Within MACE-MPA-0 (machine-learned potential), the calcium platinum antimonide Ca2Pt3Sb (#166) is found to have an incompressibility of 100 GPa.